DFT results

- Co5Ga2Mn [#139]: DFT (r2SCAN) (remark: doubtful: it includes the strain energy of another functional's geometry) formation energy per atom -0.14 eV/atom
- Al5N2P2Sb [I-4m2]: vdW-DF3-opt1 (remark: doubtful: it includes the strain energy of another functional's geometry) formation energy per atom -0.60 eV/atom
- AlCo4Fe2Ge [#129]: DFT-PBEsol formation energy per atom -0.28 eV/atom
- Ba2CoLiN [#123]: DFT-PBEsol formation energy per atom -0.27 eV/atom